[r2SCAN] Mn3CoGe (P213): shear modulus = 67 GPa, Young's modulus = 169 GPa
[HSE06] MgCd2Te3 (Cmc2_1, #36): theoretical band gap = 2.13 eV
[r2SCAN] Y3O4 (Pnma, #62): largest atomic moment = 0.12 μB, magnetisation = 0.00 T, lead of parallel spins over the best other order = -20 meV per magnetic atom
[r2SCAN+rVV10] BiNb2O7 (P1): density = 6.71 g/cm³, energy above competing phases = 55 meV/atom, cohesive energy = 5.99 eV/atom
[r2SCAN] Na2B6Se3 (R-3c, #167): net moment = 0.00 μB/atom
[r2SCAN] Hf3O5 (P21/c): theoretical least direct gap = 0.55 eV
[r2SCAN] Hf3Ti4Fe16Cu (P-43m, #215): density = 8.58 g/cm³, energy above competing phases = 33 meV/atom, cohesive energy = 5.02 eV/atom, states at Fermi level = 0.45 per eV per atom
[r2SCAN] Y4Sc6Zr4Rh9B22 (P6/mmm, #191): net moment = 0.00 μB/atom